[revTPSS] vacancy-ordered double perovskite Cs₂TeCl₆(111) surface, 18.1 Å slab (remark: doubtful: it includes the strain energy of another functional's geometry): surface energy = 0.04 J/m²
[DFT (LDA)] ZrTiN₂Cl₂ in Pmm2, No. 25: calculated band gap = 0.95 eV
[DFT-PBE] fluorite-type CoSi₂(111) surface, 15.3 Å slab (remark: doubtful: it includes the strain energy of another functional's geometry): surface energy = 1.48 J/m²
[DFT-PBEsol] CoCu₂(110) surface in Fm3̄m, No. 225, 3.9 Å slab: work function = 3.85 eV
[DFT-PBE] PdAuSn2 in P-3m1, (10-10) surface, 11.0 Å film: density of states within about 0.2 eV of the Fermi level = 0.524 states/eV per atom
[PBE+D3(BJ)] WMo2ReS8 in Pmm2, neutral Mo vacancy (site 1 of 2), 24-atom cell: mean outward shift of the defect site's first shell of neighbours = -0.028 Å, largest shift of a host atom = 0.067 Å
[DFT-PBEsol] NaLiTaNbO₆ in R3, No. 146: electron effective mass = 1.15 electron masses
[DFT-PBE] ZrPtS₄ in Imma, No. 74: volume = 21.9 Å³ per atom
[rev-vdW-DF2] GeSb₂Se₄ in R3m, No. 160, In replacing Ge (In_{Ge}), on 1 of 4 sublattice sites: lattice constant a = 4.039 Å, lattice constant c = 38.84 Å, mean distance from the doped site to its 3 nearest neighbours = 2.746 Å, change in volume per atom = 0.626 %
[DFT-PBE] NbMo₃S₈ in Pmm2, No. 25: density of states within about 0.4 eV of the Fermi level = 0.237 states/eV per atom
[PET-OMAD-S (machine-learned potential)] Hf₂ZrSe₆ in C2/m, No. 12, free-standing 2D crystal, 1L (remark: doubtful: it includes the strain energy of another functional's geometry): formation energy = -1.31 eV per atom
[PBE+D3(BJ)] HfSnSe4 in P2/m, sheet, 3 layers: mean distance to the nearest neighbour = 2.686 Å, height between the outermost atoms = 15.43 Å, mean spacing of the layers = 6.118 Å